Within hybrid DFT (HSE06), a Si vacancy near the SiO2/4H-SiC(1-100) interface (4H-SiC, 0.2 Å in from interface 2, bonding 3 C + 1 O) (remark: one site in one model; a metastable level; a broken-symmetry spin state; this method missed its lab check) is found to have a thermodynamic transition level ε(-1/-2) relative to the 4H-SiC valence band maximum of 2.20 eV, a -1/-2 transition level below the CBM of 4H-SiC of 0.94 eV, an ε(-1/-2) − E_VBM, a-SiO2 of 4.70 eV and a trap depth below the conduction band of amorphous SiO2, -1/-2 transition of 2.78 eV.